CdPb2SeTe2 [I-4m2, No. 119] was studied in TASK (remark: doubtful), where its effective mass of electrons equals 0.56 mₑ.

Within DFT (PBEsol), MgZn5S2Se4 [Cm, No. 8] is found to have an effective mass of electrons of 0.13 mₑ.

Within vdW-DF-cx, HfSeH2 [R3m] is found to have an effective mass of electrons of 0.31 mₑ.

Ba6ZrTe3Se5 [Fmm2, No. 42] was studied in r²SCAN+D3(BJ)-ATM, where its effective mass of electrons equals 0.71 mₑ.

Within HISS, Be4MgSe4Te [Imm2, No. 44] is found to have an effective mass of electrons of 0.38 mₑ.

Within DFT (PBEsol), Y2Ag2SeS3 [Cm] is found to have an effective mass of electrons of 1.03 mₑ.

Within DFT (LDA), GaNbO4 [I-4] is found to have an effective mass of electrons of 0.81 mₑ.

ordered Mg0.5Hg0.5SiSb2 [I-4, No. 82] was studied in DFT (PBEsol) (remark: doubtful: the gap is so narrow that the bands may be inverted), where its effective mass of electrons equals 0.03 mₑ.

ordered GaP0.2As0.6Sb0.2 [Imm2, No. 44] was studied in vdW-DF, where its effective mass of electrons equals 0.04 mₑ.

Within DFT (LDA), RbCs2As [Fm-3m, No. 225] (remark: doubtful: the gap is so narrow that the bands may be inverted) is found to have an effective mass of electrons of 0.14 mₑ.

Within DFT (r2SCAN), NaIrTe2 [P63/mmc] (remark: doubtful) is found to have an effective mass of electrons of 0.25 mₑ.

Within SCAN, HgZnSe2 [Pmc21] is found to have an effective mass of electrons of 0.04 mₑ.

RbCdIrBr6 [P312, No. 149] was studied in DFT (LDA) (remark: doubtful), where its effective mass of electrons equals 3.27 mₑ.

Within r²SCAN+D3(BJ)+SOC, Rb2BaThSe4 [P2/m, No. 10] is found to have an effective mass of electrons of 0.72 mₑ.

AsSe2S3F [P1, No. 1] was studied in r²SCAN+D3(BJ) (remark: doubtful), where its effective mass of electrons equals 0.73 mₑ.

ZnGa2STe3 [P1] was studied in MS-B86bl, where its effective mass of electrons equals 0.21 mₑ.

Within DFT (LDA), InGa2BAs2P2 [Cm, No. 8] (remark: doubtful: the gap is so narrow that the bands may be inverted) is found to have an effective mass of electrons of 0.08 mₑ.

Within DFT (LDA), PbLaZnNbO6 [R3, No. 146] (remark: doubtful) is found to have an effective mass of electrons of 1.39 mₑ.

Within DFT (r2SCAN), SbOCl2Br [C2/m, No. 12] is found to have an effective mass of electrons of 1.18 mₑ.

Within DFT (r2SCAN), Sn2Te5 [C2/m, No. 12] is found to have an effective mass of electrons of 0.19 mₑ.

Within DFT (r2SCAN), Hg3AsClI2 [Pm] is found to have an effective mass of electrons of 0.10 mₑ.

ordered TlCu3Se1.5S0.5 [Cm, No. 8] was studied in hybrid DFT (HSE06), where its effective mass of electrons equals 0.33 mₑ.

LiCdAlTe3 [Cm, No. 8] was studied in DFT (PBEsol), where its effective mass of electrons equals 0.18 mₑ.

Within DFT (r2SCAN), Cs2AgTlCl4F2 [I4/mmm] is found to have an effective mass of electrons of 0.35 mₑ.